At the SevenNet-0+D3(BJ) (machine-learned potential) level, α-Cs3Sb2Cl9 (P321) (-2.25% biaxial strain in the (11-20) plane) shows an energy relative to the unstrained cell of 1.700 meV/atom and a mean in-plane stress, positive in tension of -0.351 GPa.

According to PET-MAD-S 1.6 (machine-learned potential), trigonal LaAlInN3 (#156) (constrained to the YAlInN3 lattice) (remark: without LO-TO splitting) has a top optical phonon of 661 cm⁻¹.

According to MACE-MPA-0 (machine-learned potential), monoclinic MgZn2O3 (#9) (uniaxial strain ∥ [001]: -3%) has an energy relative to the unstrained cell of 4.005 meV/atom and a uniaxial stress, positive in tension of -3.421 GPa.

At the r2SCAN0 level, cubic vacancy-ordered double perovskite Rb2SnI6 shows a calculated smallest direct gap of 1.679 eV.